Simulation summary

ordered Sn₀.₅Ge₀.₅O₂ (Cmmm, orthorhombic), (100) facet, 9.7 Å thin film | RPBE | electron affinity 6.87 eV
Ca₂PbF₆ (P3̄m1, trigonal), (101̄0) facet, 13.7 Å thin film | PBEsol | electron affinity 1.86 eV
CdS (P63/mmc), (11-20) surface, 15.3 Å film | HSEsol | electron affinity 4.78 eV; vs expt.: CdS (P63mc): electron affinity = 4.5 eV (approximate value)
KSbS₂ (C2/c, monoclinic), (001) facet, 14.8 Å thin film | r2SCAN | electron affinity 3.29 eV
zinc silicon nitride (R3m, rhombohedral), (112̄0) facet, 6.2 Å thin film | PBEsol+D3(BJ) | electron affinity 4.21 eV
Cs2GeCl6 (Fm-3m), (111) surface, 17.7 Å film | PW91 | electron affinity 4.28 eV
silver(I) selenide (P2₁2₁2₁, orthorhombic), (100) facet, 4.5 Å thin film | PBEsol | electron affinity 4.23 eV
In₂Ga₂P₃Bi (Cm, monoclinic), (010) facet, 10.2 Å thin film | LDA | electron affinity 4.25 eV